Simulation summary

r2SCAN predicts that O7 Rb4 Si2 Zn1 (No. 2) has a formation enthalpy of -2.33 eV per atom.
r2SCAN with spin–orbit coupling gives Ba2 Cl2 Se1 (No. 164) a split-off energy Δ<sub>so</sub> of 0.32 eV, a valence-band spin splitting of 0.00 meV, a valence-band spin-splitting strength α<sub>v</sub> of 0.00 eV Å, a conduction-band spin splitting of 0.00 meV and a spin-splitting coefficient α<sub>CB</sub> of 0.00 eV Å.